First-principles data

## wurtzite AlN [P63mc], C on N's site next to Mg on Al's site, charge -1, spin 1/2, about C3v symmetry, nucleus: Al with 4 N at 1.90 to 1.93 Å, 2.82 Å from the atom with the most spin
DD-PBE0 on HSE06 geometries results
²⁷Al CQ: 4.03 MHz
site spin magnetisation (Voronoi-cell integration): 0.005 electrons

## α-Al2O3 [R-3c], interstitial Ni, charge -1, spin 1/2, about C1 symmetry, nucleus: Al with 5 O at 1.79 to 2.15 Å and 1 Ni at 2.18 Å, 2.18 Å from the atom with the most spin
r2SCAN on HSE06 geometries results
remark: this charge is never the stable one
²⁷Al CQ: -10.5 MHz
site spin magnetisation (Voronoi-cell integration): 0.027 electrons